Calculated properties

| crystal | system | functional | remark | log k (base 10, s⁻¹), 100 °C | log k (base 10, s⁻¹), 200 °C | log k (base 10, s⁻¹), 300 °C | log k (base 10, s⁻¹), 400 °C |
|---|---|---|---|---|---|---|---|
| hydroxyl-covered (0001) face of hexagonal La2O3 with an areal density of 10.0 OH nm⁻² | reaction O-H* + O-Ta(NtBu)(NEt2)2* → (O)2Ta(NtBu)(NEt2)* + HNEt2 (later ligand exchange; following O-H* + Ta(NtBu)(NEt2)3 → O-Ta(NtBu)(NEt2)2* + HNEt2; the grafted Ta is bonded to one O and one OH of the surface), 1.20 nm² surface cell | transition-state theory on ωB97M-V//r2SCAN+rVV10 | r2SCAN+rVV10 missed its lab check on barriers; may be largely strain; other bonds change too; the products lie above the transition state | 6.7 | 7.9 | 8.7 | 9.2 |